DFT results

The (11-20) surface of Mg2Cd3S3Te2 (space group R3m) (6.4 Å film) was studied in PBEsol, where its ionization potential equals 5.59 eV.

Within rev-vdW-DF2, ordered Mg$_{1.5}$Zn$_{0.5}$Pt$_3$Si (space group No. 160) (remark: doubtful: it includes the strain energy of another functional's geometry) is found to have a Mg$_2$Pt$_3$Si–Zn$_2$Pt$_3$Si mixing energy (R$\bar{3}$m endmembers as reference) of -6.682 meV per atom.

A Si atom occupying an As lattice site (SiAs) in Na$_2$RaAs$_2$ (space group No. 139) (1/18 substitution) was studied in r2SCAN, where its theoretical gap between the highest occupied and lowest unoccupied levels equals 0.000 eV.

Mo$_2$As$_3$ (space group No. 12) was studied in r2SCAN-L, where its density of states N(E) averaged over approximately E$_F$ ± 0.4 eV equals 0.438 states/eV per atom.

Within HISS, a neutral Al-on-Ga antisite (site 3 of 3) in In2Ga3AlSb6 (space group Pm) (24-atom cell) is found to have a theoretical largest E$_g$ near the Fermi energy of 0.940 eV and a theoretical gap between the highest occupied and lowest unoccupied levels of 0.940 eV.

Within HISS, the (100) surface of InAlBP$_3$ (space group No. 31) (11.1-Å-thick slab) is found to have a CBM depth below vacuum of 4.00 eV.

The (110) surface of VMnFeGa (space group F-43m) (4.0 Å film) was studied in r2SCAN+rVV10 (remark: doubtful), where its density of states N(E) averaged over approximately E$_F$ ± 0.2 eV equals 0.660 states/eV per atom, its spin polarisation in the vicinity of the Fermi level equals -6.68 % and its largest local magnetic moment (spin contribution) equals 3.720 μB.

Within optPBE-vdW, a (001)-oriented slab of CoPt (thickness of about 7 Å, with substitution of the outermost Pt by Pd) is found to have a work function of 5.23 eV.

Within PET-MAD-S 1.6 (machine-learned potential), Ti2GaC (space group R3m) is found to have an elastic stiffness constant C$_{44}$ of 90.69 GPa and a Voigt-Reuss-Hill Poisson ratio ν$_{VRH}$ of 0.214.

Within vdW-DF-cx, an In atom occupying an Al lattice site (InAl) in ZnAl$_2$Te$_4$ (space group No. 111) (1/8 substitution) (remark: doubtful: it includes the strain energy of another functional's geometry) is found to have a substitution energy of 0.39 eV.

A Eu atom occupying a Ba lattice site (EuBa) in BaZnIn$_4$ (space group No. 11) (1/4 substitution) was studied in r2SCAN, where its density of states N(E) averaged over approximately E$_F$ ± 0.4 eV equals 0.469 states/eV per atom, its spin polarisation in the vicinity of the Fermi level equals 18.91 %, its net magnetic moment of the simulation cell (spin only) equals 7 μB and its largest local magnetic moment (spin contribution) equals 6.952 μB.

Within optPBE-vdW, the (11-20) surface of Cu2SnP2 (space group P-3m1) (5.7 Å film) (remark: doubtful: it includes the strain energy of another functional's geometry) is found to have a γ$_{surf}$ of 0.83 J m⁻².

Within PBEsol, ZrNbRu$_2$ (space group No. 225) is found to have a mean atomic volume of 16.1 A^3/atom.

The (001) surface of Hf$_3$CoGe$_2$ (space group No. 62) (5.1-Å-thick slab) was studied in r2SCAN, where its work function equals 4.17 eV.

Within r2SCAN, a neutral Ga-on-Sb antisite (GaSb) (site 2 of 6) in Ga$_5$AlSb$_6$ (space group No. 6) (24-atom simulation cell) is found to have a theoretical largest E$_g$ near the Fermi energy of 0.341 eV and a theoretical gap between the highest occupied and lowest unoccupied levels of 0.000 eV.

Sc3Pt2Ag3 (space group P-62m) was studied in HSEsol, where its density of states N(E) averaged over approximately E$_F$ ± 0.2 eV equals 0.556 states/eV per atom.

The (10$\bar{1}$0) surface of Rb$_2$NaP (space group No. 194) (9.1-Å-thick slab) was studied in PET-OMAD-S (machine-learned potential), where its γ$_{surf}$ equals 0.33 J m⁻².

Ba substituting for W in WAl5 (space group P6322) (1 in 8) was studied in PBEsol, where its substitution energy equals 5.16 eV.

The (001) surface of ScNi$_8$P$_2$ (space group No. 12) (20.2-Å-thick slab) was studied in PBEsol, where its theoretical VBM–CBM gap equals 0.00 eV.

Within r2SCAN, FeCo6Al5 (space group C2/m) is found to have a cell parameter a of 4.002 angstrom, a unit-cell edge length b of 12.04 angstrom and a c of 5.639 angstrom.

Sr substituting for Ba in BaMgLaRuO6 (space group I-4) (1 in 4) was studied in r2SCAN (remark: not the ground state), where its substitution energy equals -0.30 eV.

The (110) surface of NbRh$_8$ (space group No. 139) (11.4-Å-thick slab) was studied in PBEsol, where its γ$_{surf}$ equals 2.66 J m⁻².

Sn$_2$O$_3$ (space group No. 148) was studied in MVS, where its energy at which optical absorption first reaches 10 per micrometre equals 3.200 eV, its spectral reflectance at 589 nm equals 14.70 %, its real part of the complex refractive index at 589 nm equals 2.244, its absorption index k at 589 nm equals 0.000, its real part of the complex refractive index at 193 nm equals 1.680 and its absorption index k at 193 nm equals 0.700.

Within PBEsol, Mo$_2$RhNi (space group No. 47) is found to have a density of states N(E) averaged over approximately E$_F$ ± 0.4 eV of 0.808 states/eV per atom.

A neutral Al-site vacancy (VAl) (site 2 of 3) in YGaAl$_6$N$_8$ (space group No. 111) (32-atom cell, μ$_i$ = μ$_i$(pure element)) was studied in r2SCAN+D3(BJ), where its energy of formation equals 8.62 eV.

Within HISS, PtAu$_3$ (space group No. 25) is found to have a density of states N(E) averaged over approximately E$_F$ ± 0.4 eV of 0.290 states/eV per atom.

Within PBEsol, a Pb atom occupying an Al lattice site (PbAl) (12-fold site) in HfFe$_4$Al$_8$ (space group No. 139) (1/32 substitution) is found to have a substitution energy of 2.65 eV.

A Sb atom occupying a Se lattice site (SbSe) (site 3 of 3) in ordered PbS$_{0.625}$Se$_{0.375}$ (space group No. 8) (x_Sb = 16.7%) was studied in LDA, where its theoretical gap between the highest occupied and lowest unoccupied levels equals 0.000 eV.

Within r2SCAN+rVV10, a Ta atom occupying a Ge lattice site (TaGe) in GeBi$_2$Te$_4$ (space group No. 166) (1/4 substitution) is found to have a net magnetic moment of the simulation cell (spin only) of 3 μB and a largest local magnetic moment (spin contribution) of 1.738 μB.

Within HSE06, BaAuAgGe$_2$ (space group No. 119) (remark: doubtful: it includes the strain energy of another functional's geometry) is found to have a formation energy of -0.42 eV/atom.

A neutral W-site vacancy (VW) (site 1 of 5) in ordered W$_{0.625}$Mo$_{0.375}$ (space group No. 25) (supercell size: 32 atoms, chemical potential limit: W-rich) was studied in OFR2 (remark: doubtful: it includes the strain energy of another functional's geometry), where its energy of formation equals 3.47 eV.

A Cr atom occupying a Mo lattice site (Cr$_\text{Mo}$) in V$_5$MoFe$_2$ (space group No. 139) (1/4 substitution) was studied in HSE06, where its substitution energy equals 0.66 eV.